Calculated properties

r²SCAN gives Ta5Ge3C [P63/mcm, hexagonal] a colour CIELAB (L*) of 78, a colour CIELAB (a*) of -1, a colour CIELAB (b*) of 5 and a colour CIELAB (C*) of 5.